First-principles data

r2SCAN predicts that La3ScSn2 (Immm) has a bulk elastic modulus of 51 GPa. r2SCAN+rVV10 gives C8H12N2S2Zn2 (Cmc21) an energy separation between the two highest valence bands of 0.00 eV. r2SCAN gives HfZrMnCo (P4mm) a dNN(Hf–Co) of 2.72 Å, a dNN(Zr–Co) of 2.81 Å and a dNN(Hf–Mn) of 2.84 Å. r2SCAN shifted to the HSE06 gap gives AgAlSiO4 (I-4) a long-wavelength refractive index of 1.64, an electronic part of the relative permittivity (εel) of 2.70, a n(589 nm) of 1.66, a birefringence in the long-wavelength limit of 0.003, a birefringence (λ = 589 nm) of 0.003 and an Abbe number of 56.